With a mean-field microkinetic model on r2SCAN+rVV10//rev-vdW-DF2 (worse than guessing on published processes), we obtain for thermal ALD of molybdenum films on Mo(110) from Mo(CO)₆, with N₂O as the second reactant (doses: 10 Pa for 2 s then 100 Pa for 10 s, with 5 s purges) (remark: this model missed its lab check; the model has no sink for the precursor's carbon, so any that stays limits growth; saturation is unsure, as dense layers rebuild the surface; unlimited, CVD-like growth from an endless supply of gas, with solid MoC favoured) a net number of Mo atoms deposited per unit area per cycle at 300 °C of 2300 atoms/nm².